Calculated properties

Formula, Space group, Method, Upper limit of the phonon spectrum [1/cm], Mean vibrational frequency [1/cm], First-moment Debye temperature [K], Widest gap in the phonon density of states [1/cm], ZPVE [meV/atom], Isochoric specific heat capacity (298 K) [J/(g K)]
hexagonal LaAu3(CN)6·3H2O, No. 193, r²SCAN+rVV10, 3660, 747, 1434, 1347, 139.0, 0.445